According to PET-OMat-S (machine-learned potential), PtNiGeSi [Pm] has an atomic volume of 14.5 A^3/atom.
At the rev-vdW-DF2 level, PdMoTe4 [P2/m] shows an atomic volume of 25.5 A^3/atom.
At the PBE+D3(BJ) level, TaPt3S6Te2 [P-6m2] shows an atomic volume of 19.3 A^3/atom.
According to DFT (LDA), In4Ga4SSe7 [P3m1] (at 8 GPa) has an atomic volume of 21.7 A^3/atom.